Simulation summary

crystal, symmetry, functional, cV(298 K) [kJ/(kg K)]
ordered CuGa₀.₅Al₀.₅Te₂, #82, r2SCAN+rVV10, 0.258
Bi₂Sr₂O₂Se₃, #12, r2SCAN, 0.241
MgAg₂SiSe₄, #121, r2SCAN+rVV10, 0.317
K₃GdP₂O₈, #11, r2SCAN, 0.545
olivine FeMgSiO₄, -, r2SCAN+U, 0.703
Tl₃PS₄, #62, r2SCAN+rVV10, 0.235
KBrF₄, #140, r2SCAN, 0.681
lacroixite (NaAlPO₄F), -, r2SCAN, 0.803
SrGaGeH, P3m1, r2SCAN, 0.332
orthorhombic acetic acid (C₂H₄O₂), -, r2SCAN+rVV10, 1.30
orthorhombic InAgS₂, -, r2SCAN, 0.322
VTa₂F₁₂, #2, r2SCAN+U+rVV10, 0.473
ordered Hf₀.₅Zr₀.₅O₂, #88, r2SCAN, 0.339
Au₂CaO₄, #88, r2SCAN, 0.273
CrAlGd₃S₇, #1, r2SCAN, 0.350
ZnSr₂Ge₂OS₆, #113, r2SCAN, 0.446
TaTlS₃, #62, r2SCAN, 0.239
NaBrO₃, #198, r2SCAN, 0.653
GaN, P42/mnm, r2SCAN, 0.420
TaNdO₄, #15, r2SCAN, 0.295
KGaSe₂O₈, #12, r2SCAN, 0.555
UCa₂Li₃Se₆, #12, r2SCAN, 0.350
CdCa₂As₂, #36, r2SCAN+rVV10, 0.348
Ag₂P₂O₇, #15, r2SCAN, 0.477
C₁₀H₈CoN₆O₄S₂, #2, r2SCAN+rVV10, 0.893
Bi3GaS6, Cmc21, r2SCAN+rVV10, 0.262
Ba3NiNb2O9, P-3m1, r2SCAN+U, 0.380
V₂Y₂O₇, #2, r2SCAN+U, 0.533
CuFeO₅P, #62, r2SCAN+U, 0.597